Crystal & Space group & Theory & Remark & Result \\
\hline
Br6 Ge1 K2 Sn1 & R3 & r²SCAN & doubtful: this method may have relaxed the cell to another structure than the given one & hole effective mass m$_{h}$* harmonically averaged over directions 0.481 m_e \\
V2PtSi2 & Immm & r2SCAN+rVV10 & - & enthalpy of formation -0.51 eV atom⁻¹ \\
Cd1 I6 Rh1 Tl1 & P312 & revPBE0 & - & calculated electronic band gap 2.88 eV \\
Cs1 Li2 Rb1 S4 Zn2 & C2 & HSE06 & - & m$_{e}$* 0.29 m_e \\
As4 In7 P1 Sb2 & R3m & PET-MAD-S 1.6 (machine-learned potential) & - & enthalpy of formation -0.31 eV atom⁻¹ \\
InScGaAl2N5 & Cm & PBEsol & doubtful & hole effective mass m$_{h}$* harmonically averaged over directions 0.849 m_e \\
F6 Na3 Zn1 & C2/m & r²SCAN & - & density of electronic states g(E) within roughly 0.2 eV on either side of the Fermi level 0.966 states/eV per atom; VRH shear modulus G 17.17 GPa; E$_{VRH}$ 46.43 GPa; Poisson's ratio ν$_{H}$ in the Hill approximation 0.352; longitudinal sound velocity v$_{l}$ (polycrystalline) 4.783 km/s; isotropic aggregate V$_{S}$ 2.283 km/s \\
B3 C1 Hf2 Zr4 & C2 & HSE06 & - & volume per atom 16.5 Å³ per atom \\